First-principles data

Q: What does rev-vdW-DF2 give for LiPbO(OH) in Pmn21?
A: The magnetic moment is 0.00 μB/atom.